MnTcF6 (space group P2/c) was studied in r2SCAN meta-GGA, where its largest atomic moment equals 4.03 μB, its magnetisation equals 0.00 T and its lead of parallel spins over the best other order equals -57 meV per magnetic atom.
CsGaO2 (space group I-42d) was studied in r2SCAN+rVV10, where its density equals 5.57 g/cm³, its energy above competing phases equals -119 meV/atom and its cohesive energy equals 4.43 eV/atom.
AgBe2InTe4 (space group I-4) was studied in HSE06 hybrid DFT, where its calculated band gap equals 1.64 eV.
Within r2SCAN+U, InO3V (space group P2/c) (remark: the magnetic order is undecided) is found to have a largest atomic moment of 1.55 μB, a magnetisation of 0.00 T and a lead of parallel spins over the best other order of -1 meV per magnetic atom.
Lu2Si2O7 (space group C2/m) was studied in r2SCAN meta-GGA, where its electronic permittivity by r2SCAN equals 3.10.
Lu4O5 (space group C2/m) was studied in r2SCAN+rVV10, where its magnetic moment equals 0.00 μB per atom.
Within r2SCAN+rVV10, AlB23Si5 (space group Cm) is found to have a shear modulus of 128 GPa and a Young's modulus of 307 GPa.
Within r2SCAN meta-GGA, AgF4Na (102) (space group I4/mcm) is found to have a surface energy of 0.42 J/m².
N4Ti6Zn (space group Cmcm) was studied in r2SCAN+DMFT at 600 K, where its magnetic ions' share of the states at the poorer edge of the gap by DMFT, taken as 0 if there is no gap or a wide band sets it equals 0.00 %.
MgNiO(BO3) (space group P21/c) was studied in PBEsol+DMFT at 600 K, paramagnetic, where its largest instantaneous local moment along one axis by DMFT equals 1.36 μB, its paramagnet's largest lasting local moment along one axis by DMFT equals 1.01 μB and its gap of the paramagnet by DMFT equals 0.4 eV.
Within r2SCAN meta-GGA, InNb3 (space group P4/mmm) is found to have a magnetic moment of 0.00 μB per atom.
AuCu2Ge (space group Pmma) was studied in r2SCAN meta-GGA, where its volume equals 15.8 Å³ per atom.